Simulation summary

Compound & System & Theory & Remark & TS energy vs. gas-phase reactant [eV] \\
\hline
reaction AlH3(N(CH3)3)* → AlH3* + N(CH3)3* on Mo(110) precovered with 2.3 acac per nm² & 1.75 nm² cell, acac: acetylacetonate & rev-vdW-DF2 & this method missed its lab check on clean surfaces' barriers; the layer has a lower arrangement that the search missed; only an estimate, as no saddle converged & -1.56 \\
reaction Ru(chd)(CO)3* → Ru(chd)(CO)2* + CO* on Ru(10-15) precovered with 5.9 CO per nm² & 1.69 nm² cell, chd: 1,3-cyclohexadiene & optB88-vdW//rev-vdW-DF2 & the same calculation in rev-vdW-DF2 missed its lab check on clean surfaces' barriers; any barrier to entering the layer is left out & -3.63 \\
surface reaction RhCl(PF3)2_ads → Rh(PF3)2_ads + Cl_ads on single-crystal Rh(100) & - & rev-vdW-DF2 & this method missed its lab check; it probably has a faster way to split & -3.74 \\